Computed values

monoclinic CdZnV₂O₇ in C2; PBE0; calculated Eg 4.71 eV
monoclinic Hf₃W₃C₅ in Cm, neutral missing W atom (site 2 of 2), 33-atom supercell, elemental reference states; r2SCAN; formation energy 2.86 eV
LaCeO3 in P3m1; PBEsol; lattice parameter a 3.851 Å; unit-cell edge length c 6.005 Å
cubic LiMgAs in F4̄3m, (110)-oriented surface, film 11.0 angstroms in thickness; HSE06@PBE; E_vac − E_VBM 4.96 eV
rhombohedral Ge₃Si₅ in R3m, neutral missing Ge atom (site 1 of 3), supercell of 32 atoms; PBEsol; mean outward relaxation of the nearest neighbours around the defect -0.616 Å; largest atomic shift in the host crystal 2.062 Å
orthorhombic Ga₄AsBi₃ in Amm2, S-for-As substitution, 1/4 substitution; revPBE; density of states N(E) averaged over approximately EF ± 0.4 eV 0.167 states/eV per atom
Te, (0001) film, about 8 Å thick; PBEsol (remark: doubtful); mean nearest-neighbour (NN) spacing 2.867 Å
trigonal GeSi₃ in P3m1, P-for-Si substitution (site 8 of 12), 1/48 substitution; SevenNet-0 (machine-learned potential); substitutional energy -0.29 eV